Calculated properties

| Compound | Space group | Case | Method | Lattice constant a [Å] | Lattice constant b [Å] | Lattice constant c [Å] | Density [g/cm³] | Mean distance to the nearest neighbour [Å] |
|---|---|---|---|---|---|---|---|---|
| Co3Pd | Imm2 | spins ferromagnetic | GGA-PBE | 2.609 | 8.348 | 4.476 | 9.649 | 2.527 |